First-principles data

Task: estimate the DFT (PBE) result for the tantalum cobalt boride Ta3CoB6 (Pmmn).
Answer: mean atomic volume 9 Å³/atom

Q: What does DFT (PBEsol) give for the titanium manganese rhodium boride Ti2MnRh5B2 (P4/mbm)?
A: The mean atomic volume is 12 Å³/atom.